First-principles data

Task: estimate the r²SCAN result for N on O's site in amorphous Ga-Zn oxide (Ga:Zn = 5:1) (charge 0, with N bonded to Ga at 1.87 Å, Ga at 1.89 Å, Ga at 1.97 Å) (remark: a learned potential made the glass).
Answer: Bader charge of that N -1.17 e

Q: What does r²SCAN give for the nitrogen-on-oxygen substitutional defect in amorphous indium-gallium-zinc oxide (In:Ga:Zn molar ratio of 1:4:1) (defect charge 0, two Ga–N bonds of 2.02 and 2.07 Å and one In–N bond of 2.26 Å) (remark: a learned potential made the glass)?
A: The Bader charge of that N is -1.16 e.

Task: estimate the r²SCAN result for N on O's site in amorphous Ga2O3 (charge 0, with N bonded to Ga at 1.92 Å, Ga at 1.93 Å, Ga at 1.99 Å) (remark: a learned potential made the glass).
Answer: Bader charge of that N -1.16 e

Task: estimate the r²SCAN result for N on O's site in amorphous InGaZnO4 (cooled at 270 K/ps) (charge 0, with N bonded to Zn at 1.92 Å, Zn at 1.97 Å, In at 2.10 Å) (remark: a learned potential made the glass).
Answer: Bader charge of that N -1.10 e

Q: What does r²SCAN give for the nitrogen-on-oxygen substitutional defect in amorphous indium-gallium-zinc oxide (In:Ga:Zn molar ratio of 1:1:2) (defect charge 0, two Ga–N bonds of 1.89 and 1.94 Å and one Zn–N bond of 1.97 Å) (remark: a learned potential made the glass)?
A: The Bader charge of that N is -1.16 e.

Task: estimate the r²SCAN result for a single N-for-O substitution in amorphous-phase In2O3 (0 charge state, N coordinated to three In atoms at 2.06, 2.10 and 2.13 Å) (remark: a learned potential made the glass).
Answer: Bader charge of that N -1.08 e

Q: What does r²SCAN give for the nitrogen-on-oxygen substitutional defect in amorphous indium-gallium-zinc oxide (In:Ga:Zn molar ratio of 4:2:3) (charge 0, with N bonded to Zn at 1.93 Å, In at 2.13 Å, In at 2.22 Å, In at 2.55 Å) (remark: a learned potential made the glass)?
A: The Bader charge of that N is -1.14 e.

Q: What does r²SCAN give for N-doped amorphous In-Ga-O (one N_O, In:Ga = 3:1) (charge 0, with N bonded to Ga at 1.92 Å, In at 2.16 Å, In at 2.21 Å, In at 2.23 Å) (remark: a learned potential made the glass)?
A: The Bader charge of that N is -1.29 e.

Task: estimate the r²SCAN result for N-doped amorphous In-Zn-O (one N_O, In:Zn = 2:1) (0 charge state, N coordinated to three In atoms at 2.13, 2.15 and 2.18 Å) (remark: a learned potential made the glass).
Answer: Bader charge of that N -1.10 e

Task: estimate the r²SCAN result for N on O's site in amorphous In-Ga-Zn oxide (In:Ga:Zn = 2:3:1) (charge 0, with N bonded to Ga at 1.93 Å, In at 2.11 Å, Ga at 2.13 Å) (remark: a learned potential made the glass).
Answer: Bader charge of that N -1.14 e

Task: estimate the r²SCAN result for the nitrogen-on-oxygen substitutional defect in amorphous indium-gallium-zinc oxide (In:Ga:Zn molar ratio of 2:1:1) (charge 0, with N bonded to Zn at 1.89 Å, Zn at 1.93 Å, In at 2.18 Å, In at 2.60 Å) (remark: a learned potential made the glass).
Answer: Bader charge of that N -1.14 e

Task: estimate the r²SCAN result for N on O's site in amorphous In-Ga-Zn oxide (In:Ga:Zn = 2:2:1) (charge 0, with N bonded to Ga at 1.85 Å, In at 2.12 Å, In at 2.15 Å) (remark: a learned potential made the glass).
Answer: Bader charge of that N -1.12 e

Q: What does r²SCAN give for N on O's site in amorphous In-Ga oxide (In:Ga = 1:2) (charge 0, with N bonded to Ga at 1.92 Å, Ga at 1.95 Å, Ga at 1.98 Å) (remark: a learned potential made the glass)?
A: The Bader charge of that N is -1.17 e.

Task: estimate the r²SCAN result for N-doped amorphous Ga-Zn-O (one N_O, Ga:Zn = 2:1) (0 charge state, N coordinated to three Ga atoms at 1.89, 1.90 and 1.93 Å) (remark: a learned potential made the glass).
Answer: Bader charge of that N -1.17 e

Q: What does r²SCAN give for the nitrogen-on-oxygen substitutional defect in amorphous indium-gallium-zinc oxide (In:Ga:Zn molar ratio of 4:1:1) (0 charge state, N coordinated to three In atoms at 2.14, 2.17 and 2.19 Å) (remark: a learned potential made the glass)?
A: The Bader charge of that N is -1.09 e.